Compound  Symmetry  System  Theory  Calculated smallest direct gap [eV]
trigonal CdAt2  P-3m1  2D slab, 1 monolayer  r2SCAN+D3(BJ)  2.474
triclinic Pb2Mg2Se3Te  P1  -  HISS+SOC  1.331
rhombohedral AuBa2O2Br(11-20) slab  R-3m  6.4 Å thick film  DFT-r2SCAN  2.110
triclinic NbOBr2  P-1  -  HSE12s  1.954